Computed values

amorphous In-Ga-Zn oxide (In:Ga:Zn = 4:2:3), O atom (neighbours Ga at 1.93 Å (which has 3 O), Zn at 2.06 Å (5 O), In at 2.11 Å (6 O), In at 2.30 Å (6 O); 3.07 Å from the defect) at an O vacancy (charge 0; the missing O was bonded to 1 In, 1 Ga and 1 Zn; nearest metals Ga at 1.7 Å, Zn at 1.9 Å, In at 2.4 Å, Zn at 3.0 Å and Zn at 3.5 Å) by HSE06 on r2SCAN geometries (remark: such values missed their lab check; a learned potential made the glass) -> ¹⁷O quadrupolar coupling constant C_Q -2.05 MHz, ηQ 0.82
amorphous indium gallium zinc oxide with an atomic ratio of In:Ga:Zn = 3:1:1, O atom (bonded to 2 In and 1 Ga; to 3 In and 1 Ga without the defect; 3.05 Å from the defect) at an O vacancy holding one H (charge +1; as H on metal; the missing O was bonded to 1 In and 2 Ga; nearest metals Ga at 1.9 Å, Ga at 2.2 Å, In at 2.8 Å, In at 3.4 Å and In at 3.5 Å) by HSE06 on r2SCAN geometries (remark: such values missed their lab check; a learned potential made the glass) -> ¹⁷O quadrupolar coupling constant C_Q 4.00 MHz
amorphous indium gallium zinc oxide with an atomic ratio of In:Ga:Zn = 3:1:2, O atom (bonded to 4 In; 2.23 Å from the defect) at interstitial H (charge -1; as a hydroxyl; nearest metals Ga at 2.3 Å, In at 2.6 Å, In at 2.8 Å, In at 2.8 Å and Ga at 3.0 Å) by LAK on r2SCAN geometries (remark: such values missed their lab check; a learned potential made the glass; it may ionize in a larger cell; metals trap two of the electrons, and in HSE06 such forms are almost never as stable as charge +1) -> ¹⁷O quadrupolar coupling constant C_Q -2.27 MHz
amorphous indium gallium zinc oxide with an atomic ratio of In:Ga:Zn = 1:1:4, O atom (bonded to 1 In and 3 Zn; 3.34 Å from the defect) at an O vacancy with one H 3.4 Å away (charge -1; as H on metal; the missing O was bonded to 1 Ga and 2 Zn; the metals nearest to the vacant site are Zn at 1.6 Å, Zn at 1.7 Å, Zn at 2.1 Å, Zn at 2.2 Å and Zn at 3.3 Å) by HSE06 on r2SCAN geometries (remark: such values missed their lab check; a learned potential made the glass; it may ionize in a larger cell; metals trap two of the electrons, and in HSE06 such forms are almost never as stable as charge +1; includes a lasting rearrangement of the glass) -> ¹⁷O quadrupolar coupling constant C_Q 2.52 MHz
amorphous In-Ga-O with In:Ga = 1:2, O atom (bonded to 3 In; 4.00 Å from the defect) at interstitial H (charge -1; as H on metal; nearest metals Ga at 1.7 Å, In at 1.9 Å, Ga at 3.1 Å, Ga at 3.2 Å and In at 3.2 Å) by r2SCAN (remark: such values missed their lab check; a learned potential made the glass; usually not the lowest form at this charge; includes a lasting rearrangement of the glass) -> ¹⁷O quadrupolar coupling constant C_Q 3.31 MHz, ηQ 0.20
amorphous Ga-Zn-O with Ga:Zn = 5:1, O atom (bonded to 2 Ga and 1 Zn at 1.83 to 2.04 Å), pristine structure from quench run 6 by HSE06 on r2SCAN geometries (remark: such values missed their lab check; a learned potential made the glass) -> ¹⁷O quadrupolar coupling constant C_Q 5.98 MHz
amorphous In-Ga-Zn oxide (In:Ga:Zn = 3:2:1), O atom (bonded to 2 Ga and 1 Zn; 3.86 Å from the defect) at interstitial H (charge -1; as H on metal; nearest metals Zn at 1.7 Å, Zn at 1.8 Å, Ga at 3.1 Å, Zn at 3.1 Å and Ga at 3.2 Å) by r2SCAN (remark: such values missed their lab check; a learned potential made the glass; usually not the lowest form at this charge) -> ¹⁷O quadrupolar coupling constant C_Q 5.03 MHz, ηQ 0.55
amorphous In-Zn-O with In:Zn = 5:1, O atom (bonded to 4 In; 3.16 Å from the defect) at an O vacancy holding one H (charge -1; as H on metal; the missing O was bonded to 3 In; nearest metals In at 1.7 Å, In at 2.0 Å, In at 2.3 Å, In at 2.9 Å and Zn at 3.4 Å) by HSE06 on r2SCAN geometries (remark: such values missed their lab check; a learned potential made the glass; the structure isn't a minimum in HSE06; it may ionize in a larger cell; metals trap two of the electrons, and in HSE06 such forms are almost never as stable as charge +1) -> ¹⁷O quadrupolar coupling constant C_Q -3.02 MHz
amorphous In-Zn oxide (In:Zn = 1:1), O atom (bonded to 3 In and 1 Zn; 3.50 Å from the defect) at an O vacancy holding one H (charge +1; as H on metal; the missing O was bonded to 3 In and 1 Zn; nearest metals Zn at 1.8 Å, In at 2.2 Å, In at 2.3 Å, In at 2.8 Å and In at 2.9 Å) by HSE06 on r2SCAN geometries (remark: such values missed their lab check; a learned potential made the glass) -> ¹⁷O quadrupolar coupling constant C_Q 3.42 MHz
amorphous indium gallium zinc oxide with an atomic ratio of In:Ga:Zn = 1:3:6, O atom (bonded to 4 Zn; 2.90 Å from the defect) at an O vacancy holding one H (charge +1; as H on metal; the missing O was bonded to 1 Ga and 2 Zn; nearest metals Zn at 1.8 Å, Ga at 1.8 Å, Ga at 2.8 Å, Zn at 2.9 Å and Zn at 3.4 Å) by r2SCAN (remark: such values missed their lab check; a learned potential made the glass; the sign means little, as η is near 1) -> ¹⁷O quadrupolar coupling constant C_Q -2.80 MHz, ηQ 0.92
amorphous indium gallium zinc oxide with an atomic ratio of In:Ga:Zn = 1:2:1, O atom (bonded to 2 In and 2 Zn; 3.66 Å from the defect) at an O vacancy (charge +2; the missing O was bonded to 2 Ga and 1 Zn; nearest metals Zn at 2.1 Å, Ga at 2.3 Å, Ga at 2.9 Å, Ga at 3.0 Å and Zn at 3.7 Å) by r2SCAN (remark: such values missed their lab check; a learned potential made the glass) -> ¹⁷O quadrupolar coupling constant C_Q -4.06 MHz, ηQ 0.89
amorphous In-Zn-O with In:Zn = 1:3, O atom (bonded to 2 In and 2 Zn; 2.01 Å from the defect) at an O vacancy holding two H (charge +2; as one H on metal and a hydroxyl; the missing O was bonded to 3 In and 1 Zn; nearest metals Zn at 1.7 Å, In at 2.0 Å, In at 2.6 Å, In at 3.0 Å and In at 3.6 Å) by HSE06 on r2SCAN geometries (remark: such values missed their lab check; a learned potential made the glass) -> ¹⁷O quadrupolar coupling constant C_Q -3.51 MHz
glassy InGaZnO4, O atom (neighbours Ga at 1.85 Å (which has 4 O), In at 2.12 Å (5 O), In at 2.14 Å (5 O); 3.62 Å from the defect) at an O vacancy with one H 2.4 Å away (charge -1; as H on metal; the missing O was bonded to 3 In and 1 Ga; the metals nearest to the vacant site are Ga at 1.4 Å, In at 1.9 Å, In at 2.1 Å, In at 2.5 Å and Ga at 3.4 Å) by HSE06 on r2SCAN geometries (remark: such values missed their lab check; a learned potential made the glass; it may ionize in a larger cell; metals trap two of the electrons, and in HSE06 such forms are almost never as stable as charge +1) -> ¹⁷O quadrupolar coupling constant C_Q 4.80 MHz, ηQ 0.34
amorphous Ga-Zn-O with Ga:Zn = 1:1, O atom (bonded to 2 Ga and 1 Zn; 3.74 Å from the defect) at an O vacancy with one H 2.5 Å away (charge -1; as H on metal; the missing O was bonded to 1 Ga and 2 Zn; the metals nearest to the vacant site are Ga at 1.6 Å, Zn at 1.7 Å, Zn at 2.2 Å, Ga at 2.9 Å and Ga at 3.3 Å) by LAK on r2SCAN geometries (remark: such values missed their lab check; a learned potential made the glass; metals trap two of the electrons) -> ¹⁷O quadrupolar coupling constant C_Q 4.27 MHz
amorphous In-Ga-O with In:Ga = 1:1, O atom (bonded to 2 In and 1 Ga; 2.70 Å from the defect) at an O vacancy holding one H (charge +1; as H on metal; the missing O was bonded to 1 In and 2 Ga; nearest metals Ga at 1.9 Å, In at 2.3 Å, Ga at 2.8 Å, In at 3.5 Å and In at 3.6 Å) by r2SCAN (remark: such values missed their lab check; a learned potential made the glass) -> ¹⁷O quadrupolar coupling constant C_Q 5.80 MHz, ηQ 0.66
amorphous indium gallium zinc oxide with an atomic ratio of In:Ga:Zn = 1:4:1, O atom (bonded to 2 In, 1 Ga and 1 Zn; 3.03 Å from the defect) at an O vacancy (charge 0; the missing O was bonded to 3 Ga; nearest metals Ga at 1.2 Å, Ga at 1.7 Å, Ga at 3.0 Å, Zn at 3.1 Å and Ga at 3.5 Å) by LAK on r2SCAN geometries (remark: such values missed their lab check; a learned potential made the glass) -> ¹⁷O quadrupolar coupling constant C_Q 2.42 MHz